Within hybrid DFT (HSE06), orthorhombic Co2GeSiTi2 (Pmc2_1, No. 26) (4/4 SL) is found to have a cell volume per atom of 13.0 Å³/atom.